[PET-OMat-S (machine-learned potential)] MnTe2 (manganese ditelluride) [Cmcm], neutral Mn-on-Te antisite defect (MnTe), supercell of 24 atoms, under tellurium-rich conditions (remark: doubtful: it includes the strain energy of another functional's geometry): defect formation energy = 1.33 eV
[DFT-HSE06] Ba2GaSi3 [Fmmm], neutral vacant Ga site (VGa), 24-atom supercell, referenced to the pure elements (remark: doubtful: it includes the strain energy of another functional's geometry): defect formation energy = 0.74 eV
[mBEEF] Cd2Zn4SeTe5 [P3m1], neutral Te vacancy (site 2 of 5), 36-atom cell, from the pure elements (remark: doubtful: it includes the strain energy of another functional's geometry): defect formation energy = 3.12 eV
[MS-B86bl] GaGeSb [P-3m1], neutral Sb vacancy, 24-atom cell, from the pure elements (remark: doubtful: it includes the strain energy of another functional's geometry): defect formation energy = 2.11 eV
[DFT-HSE06] Ti2GaC [R-3m], neutral C self-interstitial (C(i)), 64-atom supercell, referenced to the pure elements (remark: doubtful: it includes the strain energy of another functional's geometry): defect formation energy = 1.59 eV
[r2SCAN+D3(BJ)] AgSO4 (silver(II) sulfate) [P-1], neutral O self-interstitial (O(i)), 36-atom supercell, referenced to the pure elements (remark: doubtful: it includes the strain energy of another functional's geometry): defect formation energy = 1.49 eV
[DFT (LDA)] Ga5Al3P5As3 [P1], neutral vacant Ga site (VGa) (site 1 of 5), 32-atom supercell, referenced to the pure elements (remark: doubtful: it includes the strain energy of another functional's geometry): defect formation energy = 3.12 eV
[DFT-r2SCAN] ordered Hf0.5Zr0.5N [P-6m2], neutral vacant Hf site (VHf), 48-atom supercell, referenced to the pure elements: defect formation energy = 3.88 eV
[PET-OMat-S (machine-learned potential)] NbSn2S6 [R-3], neutral Li interstitial defect (Li(i)), 36-atom supercell, referenced to the pure elements (remark: doubtful: it includes the strain energy of another functional's geometry): defect formation energy = -2.20 eV
[PET-OMat-S (machine-learned potential)] SrCuGe [P-6m2], neutral vacant Cu site (VCu), 24-atom supercell, referenced to the pure elements: defect formation energy = 0.68 eV
[DFT-r2SCAN] LaAlGe (lanthanum aluminum germanide) [P63/mmc], neutral Al-on-Ge antisite defect (AlGe), 48-atom supercell, referenced to the pure elements: defect formation energy = 0.56 eV
[DFT-PBEsol] V2MoFe [P4/mmm], neutral C interstitial defect (C(i)), 32-atom supercell, referenced to the pure elements: defect formation energy = -0.65 eV
[BEEF-vdW] Mg4Ga2N [I41/amd], neutral Mg vacancy (9-fold site), 28-atom cell, from the pure elements (remark: doubtful: it includes the strain energy of another functional's geometry): defect formation energy = 1.14 eV
[DFT-HSE06] Nb2RhAl3 [P63/mmc], neutral vacant Nb site (VNb), 36-atom supercell, referenced to the pure elements (remark: doubtful: it includes the strain energy of another functional's geometry): defect formation energy = 3.62 eV
[r2SCAN+SOC] HgZn2SeTe2 [P3m1], neutral vacant Hg site (VHg) (next to 4 Te), 36-atom supercell, referenced to the pure elements: defect formation energy = 1.07 eV
[DFT-r2SCAN] GaAl2AsSb2 [Cm], neutral Ga-on-As antisite defect (GaAs), 36-atom supercell, referenced to the pure elements: defect formation energy = 2.58 eV